Simulation summary

| crystal | space group | case | method | result |
|---|---|---|---|---|
| BeTiN2 | P3m1 | - | r2SCAN, on the structure from r2SCANh, of the electrons alone, at long wavelengths | r2SCAN refractive index 3.049; Δn (r2SCAN) 0.663 |
| KBiP2O7 | P1 | - | r²SCAN | volumetric mass density 4.11 g cm⁻³; E_hull (compound itself excluded from the hull) 27 meV per atom; cohesion energy 4.93 eV per atom |
| K₅NaO₂Br₂ | Amm2 | - | r2SCAN+rVV10 | cell volume per atom 25.8 A^3/atom |
| Y2CrTe4 | Fd-3m | - | PBE | E_f -0.92 eV per atom |
| K2CaY2Se5 | R3m | compare: mixture | LDA | DFT-LDA atomic volume 26.64 A^3/atom; LDA-calculated formation enthalpy ΔHf at 0 K -1.835 eV per atom |
| Cs2NbSBr5 | I4mm | - | HSE06 | calculated band-gap energy 2.48 eV |
| Ca₂Rh₃Si₅ | Ibam | - | r²SCAN | cell volume per atom 16.4 A^3/atom |
| Fe₄Ir₂GaAs | P-4m2 | - | PBE | volumetric mass density 11.89 g cm⁻³; E_hull (compound itself excluded from the hull) 130 meV per atom; cohesion energy 5.06 eV per atom; electronic DOS g(EF) 0.48 per eV per atom |